We ran r²SCAN+rVV10//rev-vdW-DF2 on an adlayer of CN on Al-terminated Ni2Al3(10-11) (1.21 nm² cell) (remark: not checked against measurements) and found that its ΔE$_f$ per adsorbate at θ = 0.8 nm⁻² (ref. CH$_4$(g), NH$_3$(g), H$_2$(g)) is 1.95 eV, its ΔE$_f$ per adsorbate at θ = 4.1 nm⁻² (ref. CH$_4$(g), NH$_3$(g), H$_2$(g)) is 2.14 eV, its ΔE$_f$ per adsorbate at θ = 5.8 nm⁻² (ref. CH$_4$(g), NH$_3$(g), H$_2$(g)) is 2.27 eV and its ΔE$_f$ per adsorbate at θ = 8.3 nm⁻² (ref. CH$_4$(g), NH$_3$(g), H$_2$(g)) is 2.57 eV.
We ran r²SCAN+rVV10//rev-vdW-DF2 on an adlayer of atomic H on Al/Cu-terminated η2-CuAl(001) (axes b < c < a) (1.23 nm² cell) (remark: not checked against measurements) and found that its adlayer formation energy per adsorbate at 0.8/nm², with gas-phase H$_2$ as the reference state is -0.19 eV, its adlayer formation energy per adsorbate at 4.1/nm², with gas-phase H$_2$ as the reference state is -0.08 eV, its adlayer formation energy per adsorbate at 6.5/nm², with gas-phase H$_2$ as the reference state is -0.04 eV and its adlayer formation energy per adsorbate at 8.1/nm², with gas-phase H$_2$ as the reference state is -0.03 eV.
We ran RPBE//rev-vdW-DF2 on rhodium (100) substrate carrying an adsorbed layer of atomic boron (1.16 nm² cell) (remark: the surface itself rearranges; may be far too high, as forms that rebuild the surface were set aside; the thin slab's top layer has slid) and found that its average formation energy per adsorbate at a coverage of 16.3 nm⁻², relative to gas-phase BH$_3$ and H$_2$ is -1.68 eV, its average formation energy per adsorbate at a coverage of 19.8 nm⁻², relative to gas-phase BH$_3$ and H$_2$ is -1.61 eV and its average formation energy per adsorbate at a coverage of 20.7 nm⁻², relative to gas-phase BH$_3$ and H$_2$ is -1.57 eV.
We ran RPBE//rev-vdW-DF2 on a CH$_3$CH(CH$_2$)CH$_3$ adlayer on the Al/Cu-terminated (101) surface of θ-CuAl$_2$ (1.41 nm² cell) (remark: not checked against measurements) and found that its average formation energy per adsorbate at a coverage of 0.7 nm⁻², relative to gas-phase CH$_4$ and H$_2$ is 3.09 eV, its average formation energy per adsorbate at a coverage of 1.4 nm⁻², relative to gas-phase CH$_4$ and H$_2$ is 3.11 eV, its average formation energy per adsorbate at a coverage of 2.1 nm⁻², relative to gas-phase CH$_4$ and H$_2$ is 3.16 eV, its average formation energy per adsorbate at a coverage of 2.8 nm⁻², relative to gas-phase CH$_4$ and H$_2$ is 3.20 eV, its average formation energy per adsorbate at a coverage of 3.6 nm⁻², relative to gas-phase CH$_4$ and H$_2$ is 3.27 eV and its average formation energy per adsorbate at a coverage of 4.3 nm⁻², relative to gas-phase CH$_4$ and H$_2$ is 3.35 eV.